Simulation summary

the gas-phase transition state leading from RhCl(PF₃) and HCl to the oxidative-addition product RhHCl₂(PF₃) (triplet channel) was studied in ωB97X-D3(BJ), where its magnitude of the imaginary frequency equals 696 cm-1, its total Hirshfeld charge on the first reactant's atoms equals 0.13 e and its net spin population on the first reactant's atoms equals 1.86.